Q: What does PBEsol give for Ag2CdZn3Ga2S8 [P1] (uniaxial [010] strain of +1.5%)?
A: The atomic volume is 20.8 Å3/atom.

Task: estimate the PBEsol result for K2CuCoH6 [P-3m1].
Answer: atomic volume 12.4 Å3/atom